Calculated properties

a freestanding (101)-oriented tetragonal ZrO2 (P42/nmc) thin film with a thickness of 6 cation layers (indexed on a 3.6 × 3.6 × 5.2 Å cell, bare, doped with 1 N for O and 1 F for O per 45 Å² cell, dopants in the second cation layer) was studied in r2SCAN+rVV10 (remark: not checked against measurements), where its shortest interatomic distance between F and N equals 4.25 Å and its average change in bond vectors far from the dopants equals 0.04 Å.